DFT results

rev-vdW-DF2//r²SCAN+rVV10 run on amorphous SiO2 with 4.1 OH/nm², reaction Ru(dmbd)(CO)3 → Ru(dmbd)(CO)2* + CO (Ru(dmbd)(CO)3 = tricarbonyl(2,3-dimethylbutadiene)ruthenium) at a full inhibitor layer of (dimethylamino)trimethylsilane (bound by SiMe3(NMe2) + H* → SiC3H9* + C2H7N; 2.8 per nm²), less one molecule per cell,, lateral cell area: 1.45 nm² (remark: not checked against measurements; a spectator ligand has slipped on or left its metal; one patch of a glass that a learned potential made; the slab has a lower form) finished: reaction energy (from the separated reactants to the separated products) = 2.00 eV
r²SCAN+rVV10//rev-vdW-DF2 run on the reaction CH2C* → CH2* + C* on Cu(111) (remark: not checked against measurements) finished: reaction energy (each species adsorbed separately) = 2.20 eV
RPBE//rev-vdW-DF2 run on CH3NCCH2* → CH3NC* + CH2* on Si-terminated RhSi(011) (MnP type, lattice parameters b < a < c) (remark: not checked against measurements) finished: reaction energy (each species adsorbed separately) = 0.92 eV
r²SCAN+rVV10 run on bare (0001) face of ruthenium, reaction Hacac → C5H7O2* + H* (by C-H scission; Hacac = acetylacetone (enol)), lateral cell area: 1.01 nm² (remark: not checked against measurements) finished: reaction energy (from the separated reactants to the adsorbed products, with the surface annealed) = -3.00 eV
optB88-vdW//rev-vdW-DF2 run on dissociation of adsorbed C2H4 into adsorbed CH2CH and H on Mo(321) (remark: not checked against measurements) finished: reaction energy (each species adsorbed separately) = -0.49 eV
r²SCAN+rVV10//rev-vdW-DF2 run on H loss from CH3NCH* to give CH2NCH* and H* on the N-terminated (10-11) facet of epsilon-TaN (remark: not checked against measurements) finished: reaction energy (each species adsorbed separately) = -0.57 eV
r²SCAN+rVV10//rev-vdW-DF2 run on HF* + * → F* + H* on Ir(211), with * a surface site (remark: not checked against measurements) finished: reaction energy (each species adsorbed separately) = -1.05 eV
RPBE//rev-vdW-DF2 run on dissociation of adsorbed CH3C(CH)(CH3)NH2 into adsorbed CH3C(C)(CH3)NH2 and H on Co(0001) (remark: not checked against measurements) finished: reaction energy (each species adsorbed separately) = -0.20 eV
rev-vdW-DF2 run on the reaction AlClI2* → AlI2* + Cl* on Al/Ni-terminated NiAl(110) (remark: this method puts whole depositions too far uphill; a pose with a barely broken bond is lower) finished: reaction energy (each species adsorbed separately) = 0.27 eV
r²SCAN on r²SCAN+rVV10 geometries run on P2O5-SiO2 glass with an atomic ratio Si:P of 8:1 (model composition Si32P4O74), reaction Si-O + H2O → Si-OH + H-O of one molecule with one Si-O bond, one representative site, d(Si–O) = 1.6 Å, ∠Si–O–Si = 161°, attacked Si bound to 4 O, leaving O to 2 Si (remark: the same calculation in r2SCAN+rVV10 missed its lab check on reaction energies; the glass is a bond-switching model) finished: reaction energy (from the free gas and the empty glass, negative if favourable) = 0.69 eV
optB88-vdW//rev-vdW-DF2 run on elementary step AlH3Cl* + * → AlH2Cl* + H* on Al3Ta(110) with Al termination (remark: this method puts whole depositions too far uphill) finished: reaction energy (each species adsorbed separately) = 0.09 eV
ωB97M-V//r²SCAN+rVV10 run on amorphous HfO2 with 6.7 OH/nm², reaction O-H* + PH2(tBu) → O-PH(tBu)* + H2 (PH2(tBu) = (tert-butyl)phosphine), lateral cell area: 1.19 nm² (remark: not checked against measurements; one patch of a glass that a learned potential made) finished: reaction energy (from the separated reactants to the separated products, with the surface annealed) = -0.50 eV